Task: estimate the PBEsol ΔSCF on r²SCAN+rVV10 geometries result for a C atom (in C2H5N; bonded to 2 H and N, and to 3 Mo of the surface) of the adsorbed product of the step NMe2* → MeN=CH2* + H* (earlier: NMe2 is adsorbed alone) on bare Mo(110) (coverage 0.89 per nm²) (remark: its lab check passed, but had no case like this; the product may have lower forms).
Answer: core-level C 1s binding energy (from the Fermi level, calibrated to one measured line) 285.05 eV

Q: What does r²SCAN ΔSCF on r²SCAN+rVV10 geometries give for a C atom (in C12H30HfN3; bonded to 3 H and C; one of 6 alike) of the adsorbed product of the step O-H* + Hf(NEt2)4 → O-Hf(NEt2)3* + HNEt2 on hydroxyl-covered (0001) face of alpha-Al2O3 bearing 15.3 bridged OH groups per square nanometre (adsorbate coverage of 0.73 per nm²) (remark: its lab check passed, but had no case like this; the product may have lower forms)?
A: The core-level C 1s binding energy (from the vacuum level of the adsorbate-free surface, calibrated to one measured line) is 288.68 eV.

Q: What does HSE06 ΔSCF on r²SCAN+rVV10 geometries give for a C atom (in C16H36MgN4; bonded to 3 H and C; C-C 1.50 Å; one of 2 alike) of reacted bis(N,N'-diisopropylacetamidinato)magnesium (turned into C16H36MgN4 (with H2 from the slab, on O)) on (101) face of alpha-cristobalite SiO2 carrying 4.9 hydroxyls per square nanometre as single silanols (adsorbate coverage of 0.61 per nm²) (remark: its lab check passed, but had no case like this; other products may be lower)?
A: The core-level C 1s binding energy (from the vacuum level of the adsorbate-free surface, calibrated to one measured line) is 291.64 eV.

Task: estimate the RPBE ΔSCF on r²SCAN+rVV10 geometries result for a C atom (bonded to 2 C and S) of intact adsorbed PhSH on Ru(0001)-(2×2) with 0.25 ML of O in hcp sites (adsorbate coverage of 0.99 per nm²) (remark: its lab check passed, but had no case like this; at best metastable, as a reacted form is lower).
Answer: core-level C 1s binding energy (from the Fermi level, calibrated to one measured line) 284.71 eV

Task: estimate the PBEsol ΔSCF on r²SCAN+rVV10 geometries result for a C atom (in C2H5Zn; bonded to 2 H, C and Zn) of the adsorbed product of the step O-H* + ZnEt2 → O-ZnEt* + C2H6 on surface-hydroxylated m-HfO2(-111) (2.3 OH_t and 2.3 OH_br per nm²) (adsorbate coverage of 0.76 per nm²) (remark: its lab check passed, but had no case like this; the product may have lower forms).
Answer: core-level C 1s binding energy (from the vacuum level of the adsorbate-free surface, calibrated to one measured line) 288.81 eV

Task: estimate the r²SCAN ΔSCF on r²SCAN+rVV10 geometries result for a C atom (bonded to 2 H, C and S) of intact adsorbed EtSH on p(2×2) asymmetric-dimer reconstruction of clean Si(100) (adsorbate coverage of 0.85 per nm²) (remark: its lab check passed, but had no case like this; at best metastable, as a reacted form is lower; less sure, as electrons probably drifted into a level that the hole pulls down).
Answer: core-level C 1s binding energy (from the vacuum level of the adsorbate-free surface, calibrated to one measured line) 290.74 eV

Task: estimate the PBEsol ΔSCF on r²SCAN+rVV10 geometries result for a C atom (bonded to 3 H and Si; one of 3 alike) of intact adsorbed SiMe3(OMe) on clean TiN(100) slab (adsorbate coverage of 0.86 per nm²) (remark: its lab check passed, but had no case like this; the hole is probably overscreened in this small cell).
Answer: core-level C 1s binding energy (from the Fermi level, calibrated to one measured line) 285.59 eV

Q: What does RPBE ΔSCF on r²SCAN+rVV10 geometries give for a C atom (bonded to 4 C) of intact adsorbed dicobalt hexacarbonyl tert-butylacetylene on (111) surface of iridium with 25% of its fcc hollows occupied by oxygen in a 2×2 superstructure (adsorbate coverage of 0.98 per nm²) (remark: its lab check passed, but had no case like this; at best metastable, as a reacted form is lower)?
A: The core-level C 1s binding energy (from the Fermi level, calibrated to one measured line) is 285.06 eV.

Task: estimate the RPBE ΔSCF on r²SCAN+rVV10 geometries result for a C atom (bonded to H, N and C, and to Rh of the surface; one of 2 alike) of intact adsorbed pyridine on Rh(111) (clean surface) (adsorbate coverage of 1.01 per nm²) (remark: its lab check passed, but had no case like this).
Answer: core-level C 1s binding energy (from the Fermi level, calibrated to one measured line) 284.80 eV

Q: What does r²SCAN ΔSCF on r²SCAN+rVV10 geometries give for a C atom (in C8H23N4Ti; bonded to 2 H and N, and to 3 W of the surface; one of 2 alike) of reacted Ti(NMe2)4 (split into C8H23N4Ti (on W) and H (on W)) on bare W(110) (coverage 0.88 per nm²) (remark: its lab check passed, but had no case like this; other products may be lower)?
A: The core-level C 1s binding energy (from the Fermi level, calibrated to one measured line) is 285.47 eV.

Task: estimate the r²SCAN ΔSCF on r²SCAN+rVV10 geometries result for a C atom (bonded to 2 H and 2 C; one of 2 alike) of gaseous di-sec-butylamine (HNsBu2) (in the isolated-molecule limit).
Answer: core-level C 1s binding energy (from the vacuum level, calibrated to one measured line) 290.20 eV, core-level C 1s binding-energy shift (relative to C bonded to 4 H in gaseous CH4) -0.64 eV, initial-state part of the C 1s shift (relative to C bonded to 4 H in gaseous CH4) 0.27 eV and final-state (screening) part of the C 1s shift (relative to C bonded to 4 H in gaseous CH4) -0.91 eV

Task: estimate the RPBE ΔSCF on r²SCAN+rVV10 geometries result for a C atom (bonded to H and 2 C, and to Cu of the surface; one of 2 alike) of intact adsorbed benzaldehyde on Cu(111) (clean surface) (adsorbate coverage of 1.14 per nm²) (remark: its lab check passed, but had no case like this).
Answer: core-level C 1s binding energy (from the Fermi level, calibrated to one measured line) 284.43 eV

Task: estimate the PBEsol ΔSCF on r²SCAN+rVV10 geometries result for a C atom (in C8H13Pt; bonded to 3 C and Pt) of reacted Pt(MeCp)Me3 (split into C8H13Pt (on Si) and CH3 (on Si)) on bare NiSi (010) substrate (Pnma axes, b < a, c) (adsorbate coverage of 0.89 per nm²) (remark: its lab check passed, but had no case like this; the thin slab distorts; the surface is metastable, as it has a lower form; other products may be lower; a charge-transfer final state, so the main line may lie higher).
Answer: core-level C 1s binding energy (from the Fermi level, calibrated to one measured line) 285.19 eV

Task: estimate the PBEsol ΔSCF on r²SCAN+rVV10 geometries result for a C atom (in C7H13HfN2; bonded to 3 H and N; one of 2 alike) of the adsorbed product of the step N-Hf(C5H5)(NMe2)2* + NH3 → N-Hf(C5H5)(NH2)(NMe2)* + HNMe2 (earlier: HfCp(NMe2)3 binds at N-H and loses NMe2 as HNMe2) on β-Si3N4(0001) with 6.0 NH2 and 6.0 NH per nm² (coverage 0.67 per nm²) (remark: its lab check passed, but had no case like this; the product may have lower forms).
Answer: core-level C 1s binding energy (from the vacuum level of the adsorbate-free surface, calibrated to one measured line) 289.67 eV

Task: estimate the r²SCAN ΔSCF on r²SCAN+rVV10 geometries result for a C atom (in C2H5; bonded to 2 H and C, and to Si of the surface; one of 2 alike) of reacted AlEt3 (split into C2H5Al (on Co and Si) and 2 × C2H5 (on Si)) on Si-terminated bare CoSi2(111) surface (outermost trilayer Si-Co-Si) (adsorbate coverage of 0.91 per nm²) (remark: its lab check passed, but had no case like this; other products may be lower).
Answer: core-level C 1s binding energy (from the Fermi level, calibrated to one measured line) 283.37 eV

Task: estimate the HSE06 ΔSCF on r²SCAN+rVV10 geometries result for a C atom (bonded to 3 H and Si; C-Si 1.85 Å) of intact adsorbed SiMe3(NHSiMe3) on bare non-crystalline InGaZnO4 (adsorbate coverage of 0.86 per nm²) (remark: its lab check passed, but had no case like this; one small patch, and a learned potential made the glass; a bond of the surface opens).
Answer: core-level C 1s binding energy (from the vacuum level of the adsorbate-free surface, calibrated to one measured line) 289.36 eV

Q: What does PBEsol ΔSCF on r²SCAN+rVV10 geometries give for a C atom (bonded to 3 H and C; one of 2 alike) of gaseous diethylselenium (SeEt2) (in the isolated-molecule limit) (remark: its lab check passed, but lacked some of these elements)?
A: The core-level C 1s binding energy (from the vacuum level, calibrated to one measured line) is 290.68 eV and the core-level C 1s binding-energy shift (relative to C bonded to 4 H in gaseous CH4) is -0.16 eV.

Task: estimate the PBEsol ΔSCF on r²SCAN+rVV10 geometries result for a C atom (bonded to 3 H and Al, and to Ru of the surface; one of 2 alike) of intact adsorbed AlMe3 on clean RuAl(110) slab (adsorbate coverage of 1.00 per nm²) (remark: its lab check passed, but had no case like this).
Answer: core-level C 1s binding energy (from the Fermi level, calibrated to one measured line) 283.89 eV